| Formula | Symmetry | System | Method | Remark | Result |
|---|---|---|---|---|---|
| diiron silicide | P-3m1 | ferromagnetic (11-20) planes stacked antiferromagnetically | PBEsol+SOC | - | D(E) averaged from about 0.4 eV below to about 0.4 eV above EF 0.845 states/eV per atom; maximum absolute local orbital moment 0.048 Bohr magnetons |
| Au2Co2Ti3Hf | Cm | - | PBEsol | - | D(E) averaged from about 0.4 eV below to about 0.4 eV above EF 0.874 states/eV per atom |
| Ca2LaYMg4Si4 | C2/m | - | SOGGA11 | - | D(E) averaged from about 0.4 eV below to about 0.4 eV above EF 0.349 states/eV per atom |
| SnGa2Ir4Sr4Ge | I4mm | - | PBEsol | - | D(E) averaged from about 0.4 eV below to about 0.4 eV above EF 0.490 states/eV per atom |
| W3VSe8 | Pmm2 | biaxially strained by -0.5% in the (010) plane | rev-vdW-DF2 | - | D(E) averaged from about 0.4 eV below to about 0.4 eV above EF 0.354 states/eV per atom; strain energy per atom 0.725 meV atom⁻¹; mean in-plane stress (negative in compression) -1.079 GPa |
| Pt3SnTe8 | P-3m1 | - | r2SCAN-L | - | D(E) averaged from about 0.4 eV below to about 0.4 eV above EF 0.381 states/eV per atom |
| PdMg2O3 | Immm | - | LDA | doubtful: a missing or small moment may come from starting with too little spin, or none | D(E) averaged from about 0.4 eV below to about 0.4 eV above EF 0.487 states/eV per atom |
| MoW3Se4Te4 | Pm | biaxially strained by +3% in the (001) plane | LDA+SOC | - | D(E) averaged from about 0.4 eV below to about 0.4 eV above EF 0.348 states/eV per atom |
| Ti6ZrHfN8 | Fmmm | - | mBEEF | - | D(E) averaged from about 0.4 eV below to about 0.4 eV above EF 0.399 states/eV per atom |
| Al12W | Im-3 | - | optB88-vdW | - | D(E) averaged from about 0.4 eV below to about 0.4 eV above EF 0.330 states/eV per atom |
| Bi4Pd3NiZr4 | Fmm2 | - | SOGGA11 | - | D(E) averaged from about 0.4 eV below to about 0.4 eV above EF 0.720 states/eV per atom |
| Ir2ScHf | Pm-3m | - | r2SCAN | - | D(E) averaged from about 0.4 eV below to about 0.4 eV above EF 0.676 states/eV per atom; total energy with respect to the Fm-3m-ordered phase 3.824 meV atom⁻¹ |
| Nb2SSeTe2 | P3m1 | P3m1 order with 10% unlike pairs | rVV10 | - | D(E) averaged from about 0.4 eV below to about 0.4 eV above EF 0.729 states/eV per atom; energy measured from that of the P3m1 ordering with an unlike-pair fraction of 0% -4.332 meV atom⁻¹ |
| In4AuPdLa12 | P-62m | biaxially strained by -1.5% in the (0001) plane | BEEF-vdW | - | D(E) averaged from about 0.4 eV below to about 0.4 eV above EF 1.445 states/eV per atom; strain energy per atom 1.424 meV atom⁻¹; mean in-plane stress (negative in compression) -0.659 GPa |
| NiZn2Cu3Na3O6 | P31m | - | PBEsol+SOC | - | D(E) averaged from about 0.4 eV below to about 0.4 eV above EF 0.443 states/eV per atom; largest local spin magnetic moment μ_spin 1.206 Bohr magnetons; maximum absolute local orbital moment 0.222 Bohr magnetons |
| Re2Ti2S7Te | Pm | with the lattice vectors of W2Re2S7Te | vdW-DF3-opt1 | - | D(E) averaged from about 0.4 eV below to about 0.4 eV above EF 0.353 states/eV per atom |
| Co8Ru4W2MoNb | I4mm | at 7.5 GPa | AM05 | - | D(E) averaged from about 0.4 eV below to about 0.4 eV above EF 0.892 states/eV per atom |
| Nb2RuIrO8 | Imm2 | +1% biaxial strain in the (001) plane | LDA | - | D(E) averaged from about 0.4 eV below to about 0.4 eV above EF 0.347 states/eV per atom; degree of spin polarisation around EF -7.92 %; largest local spin magnetic moment μ_spin 0.302 Bohr magnetons; strain energy per atom 2.714 meV atom⁻¹; mean in-plane stress (negative in compression) 4.124 GPa |
| FeIr2Zn | P4/mmm | +2% biaxial strain in the (001) plane | optB88-vdW | - | D(E) averaged from about 0.4 eV below to about 0.4 eV above EF 0.838 states/eV per atom; largest local spin magnetic moment μ_spin 2.489 Bohr magnetons |
| SnGePb4 | P-3m1 | - | PBEsol | - | D(E) averaged from about 0.4 eV below to about 0.4 eV above EF 0.296 states/eV per atom |
| Sn6AgNi | P-3 | - | LDA | - | D(E) averaged from about 0.4 eV below to about 0.4 eV above EF 0.456 states/eV per atom |
| Al4Cu2NiRh | Imm2 | - | PBEsol | - | D(E) averaged from about 0.4 eV below to about 0.4 eV above EF 0.315 states/eV per atom; G_VRH 68.45 GPa; Hill-averaged Young's modulus 179.7 GPa; maximum zone-centre vibrational frequency of the computational cell 379.8 cm⁻¹; total energy with respect to the Amm2-ordered phase 5.326 meV atom⁻¹; Poisson's ratio from the Hill-averaged bulk and shear moduli 0.313 |
| Al3In4N6Sb | R3m | - | SOGGA | doubtful | D(E) averaged from about 0.4 eV below to about 0.4 eV above EF 0.117 states/eV per atom |
| NbHf3S8 | R-3m | - | r2SCAN+D3(BJ) | - | D(E) averaged from about 0.4 eV below to about 0.4 eV above EF 0.321 states/eV per atom |
| TlAuPd2 | P4_2/mmc | - | WC | - | D(E) averaged from about 0.4 eV below to about 0.4 eV above EF 0.377 states/eV per atom |
| Pd5CrTe | P4/mmm | at 16 GPa | MVS | - | D(E) averaged from about 0.4 eV below to about 0.4 eV above EF 0.636 states/eV per atom; largest local spin magnetic moment μ_spin 3.672 Bohr magnetons |
| Pb6Ir7Y4 | Im-3m | - | PBEsol | - | D(E) averaged from about 0.4 eV below to about 0.4 eV above EF 0.409 states/eV per atom |
| Zr3CrSi4C8 | P1 | - | TM | - | D(E) averaged from about 0.4 eV below to about 0.4 eV above EF 0.277 states/eV per atom; degree of spin polarisation around EF 28.29 %; largest local spin magnetic moment μ_spin 1.079 Bohr magnetons |
| Sc4GeSe3 | P2/c | - | PBEsol | - | D(E) averaged from about 0.4 eV below to about 0.4 eV above EF 0.413 states/eV per atom |
| Sn7Ga2O6 | C2/m | - | PBEsol | - | D(E) averaged from about 0.4 eV below to about 0.4 eV above EF 0.225 states/eV per atom |
| CuPt12Re3 | P4/mmm | +4.5% [001]/[100] shear strain | r2SCAN-L | - | D(E) averaged from about 0.4 eV below to about 0.4 eV above EF 1.160 states/eV per atom |
| La2YNi9 | R-3m | - | vdW-DF-C09 | - | D(E) averaged from about 0.4 eV below to about 0.4 eV above EF 1.000 states/eV per atom |